Calculations on the (La_Zr–V_O) defect complex in monoclinic zirconia (P2_1/c, monoclinic) (charge -2, spin 1/2, on the O site with 3 Zr at a mean 2.09 Å, about C1 symmetry, nucleus: Zr with 7 O at 2.11 to 2.26 Å, 3.27 Å from the atom with the most spin) with r2SCAN on HSE06 geometries (remark: not checked against measurements) yield a quadrupole interaction constant eQV_zz/h for zirconium-91 of -16.2 MHz.